Computed values

The etch step (*O)3TiF + HCl(g) → (*O)2TiClF···*OH (HCl adding across the Ti-O back bond; Ti in place of the reacting Si atom) on hydroxylated α-cristobalite SiO2(101) (4.9 OH/nm², single silanols) (1.63 nm² supercell) was studied in HSE06-D3(BJ)//r2SCAN+rVV10 (remark: r2SCAN+rVV10 missed its lab check on barriers), where its E(TS) − E(adsorbed reactants) equals 0.64 eV, its transition-state energy relative to the separated reactants equals 0.15 eV and its reverse barrier equals 0.46 eV.